First-principles data

compound & space group & case & method & remark & result \\
\hline
sulphotsumoite (Bi3Te2S) & - & P-for-Te substitution (3-fold site), 1 in 16 & optPBE-vdW & - & theoretical energy of the lowest unoccupied state relative to the highest occupied state 0.000 eV \\
(100)-oriented As2 Rh2 Sr1 surface & No. 14 & 8.4 Å film & r2SCAN meta-GGA & - & work function φ 4.01 eV \\
Ag2 Ge1 K2 Se4 & No. 70 & - & HSE06 hybrid DFT & - & ΔEf -0.74 eV per atom \\
Cu4 O7 P1 Sc4 & No. 8 & close pair & HSE06 hybrid DFT & doubtful: the moment doesn't fit the electron count, so bands are partly filled on this k-mesh & theoretical largest energy gap near the Fermi level 1.523 eV; theoretical energy of the lowest unoccupied state relative to the highest occupied state 0.000 eV; total spin magnetic moment of the cell 0.519 μ_B; maximum site-projected spin moment 0.236 μ_B \\
(100)-oriented Al1 Cu1 Zn2 surface & No. 59 & 8.6 Å film & r2SCAN+rVV10 & - & work function φ 4.53 eV \\
Hf3Si3N8 & C2 & neutral Hf vacancy (site 1 of 2), 28-atom cell & DFT (PBEsol) & - & theoretical largest energy gap near the Fermi level 0.792 eV; theoretical energy of the lowest unoccupied state relative to the highest occupied state 0.792 eV \\
HfNbNiGe2 & C2/m & - & r2SCAN meta-GGA & - & a-axis length 9.634 angstrom; unit cell dimension b 3.895 angstrom; c 9.450 angstrom; calculated density 10.09 g/cm³; ⟨dNN⟩ 2.448 angstrom; angle β between the conventional lattice vectors a and c 118.0 deg \\
(010)-oriented Ru1 Ta1 Ti4 surface & No. 12 & 11.1 Å film & r2SCAN meta-GGA & - & surface energy per unit area 2.21 J/m^2 \\
CoCu2Al4 & R-3m & (11-20) surface, 6.9 Å film & DFT-LDA & doubtful & work function φ 4.40 eV \\
TiNi2Si6 & P-3m1 & (10-10) surface, 12.8 Å film & TM & - & DOS near EF (about ±0.2 eV) 0.368 states/eV per atom \\
Pt2 S3 Se1 & No. 11 & two-dimensional crystal, 2 layers & sX-LDA & doubtful: this k-mesh is coarse for a metal & ionization potential 6.02 eV \\
(010)-oriented calcium zirconate surface & No. 63 & 5.2 Å film & HSE06 hybrid DFT & - & EA 1.24 eV \\
Li1 Mn1 Na1 S2 & No. 1 & neutral Li-on-Na antisite, 30-atom cell & DFT (PBEsol) & doubtful: it relaxed to a cell whose proportions differ from the given one's by over 8% & theoretical largest energy gap near the Fermi level 1.293 eV; theoretical energy of the lowest unoccupied state relative to the highest occupied state 1.293 eV \\
Al4 Cu1 Ir1 Sc2 & No. 6 & - & r2SCAN meta-GGA & - & a-axis length 4.085 angstrom; unit cell dimension b 6.761 angstrom; c 5.257 angstrom; calculated density 5.630 g/cm³; ⟨dNN⟩ 2.555 angstrom; average bond length from Cu to its 9 closest atoms 2.628 angstrom \\
Au5Cu2 & C2/c & (001) surface, 10.8 Å film & HSE06 hybrid DFT & doubtful: the cells may differ in a second way, such as a distortion that only some of them made, so their differences needn't come from the stated change & work function φ 4.93 eV \\
Hf2 Zn1 & No. 139 & Ta-for-Hf substitution, 1 in 18 & HSE06 hybrid DFT & - & DOS near EF (about ±0.4 eV) 0.505 states/eV per atom \\